Compound & Symmetry & System & Functional & Result \\
\hline
monoclinic GaLuO$_{3}$ & C2/m, no. 12 & - & MACE-MPA-0 (machine-learned potential) & atomic volume 12.2 Å3/atom \\
orthorhombic Sn$_{2}$GeSiO$_{8}$ & Pmmm, no. 47 & +0.8% uniaxial strain along [100] & DFT-PBE & a-axis lattice constant 3.056 Å; b-axis lattice constant 6.523 Å; lattice constant c 6.537 Å; density 5.940 g/cc; mean nearest-neighbor separation 1.937 Å; minimum first-shell coordination distance d$_{min}$ of Si 1.904 Å \\